orthorhombic PdLaSr2 (space group Cmcm, no. 63) was studied in r²SCAN, where its Sr 4d partial density of states at the Fermi level per eV per Sr atom equals 0.57, its La 5d partial density of states at the Fermi level per eV per La atom equals 1.26, its La 4f partial density of states at the Fermi level per eV per La atom equals 0.078 and its Pd 4d partial density of states at the Fermi level per eV per Pd atom equals 0.089.

rhombohedral Ir3Sr (space group R-3m, no. 166) was studied in r²SCAN, where its V/N equals 18.6 Å^3/atom.

orthorhombic InBO3 (space group Pnma, no. 62) was studied in r²SCAN, where its hole effective mass along [010] equals 3.0 m_0, its hole effective mass along c equals 5.2 m_0 and its hole effective mass along [100] equals 21 m_0.

tetragonal Ag6SrSb2 (space group P4/mmm, no. 123) was studied in r²SCAN, where its magnitude of CQ(Sb) equals 353 MHz and its max. NQR freq. (Sb) equals 106 MHz.